Fe1 La1 O6 W1 (space group Pc, #7)
functional: r2SCAN+U
hole mass along the a-axis: 3.4 m₀
hole effective mass along [010]: 4.7 m₀
hole effective mass mh* normal to the (001) plane: 9.0 m₀

C16H14Br2N2 (space group P21/c)
functional: r2SCAN+rVV10
hole effective mass mh* at 3° from [001]: 1.4 m₀
hole effective mass along [010]: 2.7 m₀
valence-band hole effective mass at an angle of 3° to the reciprocal axis a*: 29 m₀

CoTiTaO6 (space group P42nm)
functional: r2SCAN+U
mh (∥ ab): 1.9 m₀
hole effective mass along [001]: 2.2 m₀

As6 Si2 Sr5 (space group Pbam, #55)
functional: r2SCAN+rVV10
hole effective mass along [001]: 0.19 m₀
hole effective mass along [010]: 3.1 m₀
hole mass along the a-axis: 6.0 m₀